Calculated properties

Q: What does r2SCAN+D3(BJ) give for HfVI₆ (C2/m) (ε_biax = +0.75% in the (0001) plane)?
A: The volume per atom is 38.3 Å3/atom.